First-principles data

compound & symmetry & case & method & remark & ΔE$_{sub}$ [eV] \\
\hline
AgBiS & Pnma, #62 & Te$_{S}$ defect, substituted fraction x = 1/8 & PBE & - & 0.09 \\
9R Li & R-3m & Cd substituting for Li (site 1 of 2), 1 in 48 & PBEsol & - & -0.69 \\
ilmenite NaBiO$_3$ & - & Mg$_{Na}$ defect, substituted fraction x = 1/6 & LAK & doubtful: it includes the strain energy of another functional's geometry & -2.15 \\
ordered MgS$_{0.5}$Se$_{0.5}$ & C2/m, #12 & Br$_{S}$ defect, -2.4% (11$\bar{2}$0) biaxial strain ({110} of the parent cubic lattice), 1 out of 9 replaced & PBEsol & doubtful & 1.62 \\
Mo3Ir & Pm-3n & Au substituting for Ir, 1 in 8 & MACE-MPA-0 (machine-learned potential) & - & 1.29 \\
ordered Sn$_{0.2}$Si$_{0.3}$Ge$_{0.5}$ & Cm, #8 & Sb$_{Ge}$ defect (site 2 of 5), substituted fraction x = 1/15 & BLYP & doubtful: it includes the strain energy of another functional's geometry & 0.34 \\
Cu2InGaSe4 & I-4 & Si substituting for Ga, 1 in 4 & MACE-MPA-0 (machine-learned potential) & - & 1.27 \\
Ba$_3$SrNb$_2$O$_9$ & P$\bar{3}$m1, #164 & K$_{Ba}$ defect (12-fold site), substituted fraction x = 1/6 & PET-OMat-S (machine-learned potential) & - & 3.82 \\